DFT results

an O vacancy near the interface of SiO2 on the polar faces of 4H-SiC, 1.2 Å into the amorphous SiO2 from interface 2, the C face, (000-1), of 4H-SiC against SiO2, total charge 0, reaction: among the atoms of Si-Si + H2, a step that breaks H-H and forms Si-H and Si-H / HSE06 + transition-state theory with a kT/h prefactor (remark: one path at one site in one model; a more direct path may be much lower; not checked against measurements) / log10(k$_{forward}$ [s⁻¹]), ZPE included, at 125 °C: 1.8 / log10(k$_{forward}$ [s⁻¹]), ZPE included, at 400 °C: 6.6 / log10 k_−1 (k_−1 in s⁻¹, reverse step, ZPE-corrected) at 125 °C: -21.9 / log10 k_−1 (k_−1 in s⁻¹, reverse step, ZPE-corrected) at 400 °C: -7.4
O dangling bond on a single Si near the SiO$_2$/Si(111) interface (model 2), 0.7 Å into the amorphous SiO2 from interface 2, total charge 0, reaction: O-H → bare O + H in a nearby bond / HISS + transition-state theory with a kT/h prefactor (remark: one path at one site in one model; not checked against measurements) / log10(k$_{forward}$ [s⁻¹]), ZPE included, at 125 °C: -24.9 / log10(k$_{forward}$ [s⁻¹]), ZPE included, at 400 °C: -9.2 / log10 k_−1 (k_−1 in s⁻¹, reverse step, ZPE-corrected) at 125 °C: 2.7 / log10 k_−1 (k_−1 in s⁻¹, reverse step, ZPE-corrected) at 400 °C: 7.1